Calculated properties

## tetragonal Hf3Si2 (P4/mbm), (100) face
r²SCAN results
γ_surf: 2.32 J m⁻²